Simulation summary

- Zn3HgMg2O6 (P3m1): HSE06 electron band mass 0.35 m_e
- HfAu6Ga (P4/mmm): HSE06 (remark: doubtful: it includes the strain energy of another functional's geometry) enthalpy of formation -0.17 eV atom⁻¹
- PbGe3Si (Imm2): PET-OMAD-S (machine-learned potential) volume per atom 25.4 Å³ per atom
- Ti4SbN2S (P-6m2): PBEsol ρ(300 K) 28.4 μΩ·cm